{"compound": "crystalline TaW on amorphous HfO2 with 2 O/nm² between them", "method": "r²SCAN with HSE06 band edges", "remark": "a learned potential made the glass; doubtful", "barrier height ΦBp [eV]": 3.926}
{"compound": "RhIn deposited on InGaP2 (001)", "method": "r²SCAN", "specific interfacial energy [J/m²]": 0.67}
{"compound": "junction between Ge0.9375Sn0.0625 and Si grown on Si0.5Ge0.5(001)", "method": "HSE06+SOC", "band offset CBM(Si) − CBM(Ge0.9375Sn0.0625) [eV]": -0.607, "band offset VBM(Ge0.9375Sn0.0625) − VBM(Si) [eV]": 0.920, "computed Eg(Ge0.9375Sn0.0625) [eV]": 0.479, "computed Eg(Si) [eV]": 0.793}
{"compound": "crystalline RuTa on top of a-ZrO2, with 7 interfacial O atoms per nm²", "method": "r²SCAN", "remark": "a learned potential made the glass; this method failed its lab check", "eWF [eV]": 4.223}
{"compound": "MgB2 deposited on 3C-SiC (100)", "method": "r²SCAN", "specific interfacial energy [J/m²]": 2.42}
{"compound": "InGaAs2 channel with an a-Ta0.7Si0.3O2.35 dielectric", "method": "r²SCAN", "remark": "a learned potential made the glass; this method failed its lab check", "density ρ of the insulating film [g/cm3]": 5.440, "high-frequency dielectric constant of the insulator": 3.288}
{"compound": "InAlAs2 channel with an a-Zn0.9Y0.1O1.05 dielectric", "method": "dielectric-dependent PBE0", "remark": "a learned potential made the glass; this method failed its lab check", "computed band-gap energy of the gate insulator [eV]": 3.213}
{"compound": "P63/mmc Nb2AlC(0001) on C2/m As2Te3(100)", "method": "r²SCAN+rVV10 with HSE06 band edges", "remark": "this method failed a lab check: a barrier's change between two metals on one substrate", "barrier height ΦBn [eV]": 0.52, "barrier height ΦBp [eV]": 0.14}
{"compound": "Se_Si at the NiSi(100)/Si(111) interface", "system": "1.3×10¹⁴ cm⁻²", "method": "r²SCAN", "remark": "the contact is strongly strained; an idealized interface; this method failed its lab check", "interfacial segregation energy (Si bulk reference) [eV]": -1.41, "energy of segregation to the interface from within NiSi [eV]": -1.12, "energy to move the dopant from the silicon interior to the NiSi interior [eV]": -0.29}
{"compound": "Sc in place of Ni at the interface of NiSi(001) on Si(001)", "system": "1.12×10¹⁴ per cm²", "method": "r²SCAN", "remark": "another sort of site lies lower; a nearly equal site gives another shift; the contact is strongly strained; an idealized interface; this method failed its lab check", "E(interstitial in Si interior) − E(main interface site) [eV]": 3.32, "relative energy of the interface interstitial (main interface site as zero) [eV]": -0.10, "E(X_Ni, interface) − E(X, main interface site) [eV]": 0.00, "relative energy ΔE at the substitutional Ni site in the third atomic layer of NiSi (main interface site taken as zero) [eV]": 0.07, "energy to move the impurity from the main interface site to the Ni site in the fourth atomic layer of NiSi [eV]": 0.31, "substitutional impurity energy on the nickel site in the bulk region of NiSi, referenced to the principal interface site [eV]": 2.32}
{"compound": "CoAl (110)–SrO (001) interface", "method": "r²SCAN+rVV10", "interface distance d_int [Å]": 2.68}
{"compound": "DyH2 (111) (Fm-3m) on TbAsO4 (100) (I4_1/amd)", "method": "r²SCAN+rVV10 with HSE06 band edges", "remark": "this method failed a lab check: a barrier's change between two metals on one substrate; 4f levels left out", "barrier height ΦBn [eV]": 0.36, "barrier height ΦBp [eV]": 5.64}
{"compound": "Sb2TeSe2 (0001) (R3m) with a Mo2N (001) (I4_1/amd) overlayer", "method": "r²SCAN+rVV10", "remark": "this method failed a lab check: work of separation", "work of separation (WoS) [J/m²]": 1.44}
{"compound": "Zr2Si (001) (I4/mcm) with an AuSn4 (010) (Ccce) overlayer", "method": "r²SCAN+rVV10", "work of separation (WoS) [J/m²]": 3.07, "d_min (film–substrate) [Å]": 2.97, "work function of AuSn4 minus that of Zr2Si [eV]": 0.31}
{"compound": "C49-TiSi2 deposited on AlGaN2 (000-1)", "method": "r²SCAN", "specific interfacial energy [J/m²]": 0.76}
{"compound": "ScRu deposited on 3C-SiC (100)", "method": "r²SCAN", "specific interfacial energy [J/m²]": 0.84}
{"compound": "Ru(0001) on N-ended TaN(11−21) (ε-TaN structure)", "method": "r²SCAN+rVV10", "interfacial cleavage energy [J/m²]": 3.43, "interfacial work of adhesion (bounded above by 2γ of the metal) [J/m²]": 3.43, "Young's contact angle [deg]": 87, "interface distance d_int [Å]": 1.29}
{"compound": "MgPdF6 (01-12) (R-3) with a Ta5Ge3 (110) (I4/mcm) overlayer", "method": "r²SCAN+rVV10", "remark": "this method failed a lab check: work of separation", "work of separation (WoS) [J/m²]": 4.94}
{"compound": "RuSr on top of a-Al2O3", "method": "r²SCAN with HSE06 band edges", "remark": "a learned potential made the glass; doubtful", "barrier height ΦBp [eV]": 5.148}
{"compound": "GaN channel with an a-Si0.9Ba0.1O1.38N0.35 dielectric", "method": "r²SCAN with hybrid band edges", "remark": "a learned potential made the glass", "valence band offset (hole barrier) [eV]": 0.363}
{"compound": "Ba2PdF6 (100) (Cmce) with a GaN (100) (F-43m) overlayer", "method": "r²SCAN+rVV10", "work of separation (WoS) [J/m²]": 2.65, "d_min (film–substrate) [Å]": 1.99, "interface dipole Δ [eV]": 1.00}
{"compound": "TiSi on 6H-SiC(0001)", "method": "r²SCAN", "specific interfacial energy [J/m²]": 1.90}
{"compound": "Hf5Ge3 deposited on AlGaN2 (000-1)", "method": "r²SCAN", "specific interfacial energy [J/m²]": 0.45}
{"compound": "MoO3 (100) (Pnma) with a Fe3Al2Si4 (001) (Cmcm) overlayer", "method": "r²SCAN+rVV10", "remark": "this method failed a lab check: work of separation", "work of separation (WoS) [J/m²]": 2.05}